DFT results

Within GLLB-SC, Cd4PTe2Br in Pmm2 (under uniaxial strain of +2.4% in the [100] direction, other dimensions fixed) is found to have an electron effective mass of 0.11 m_0.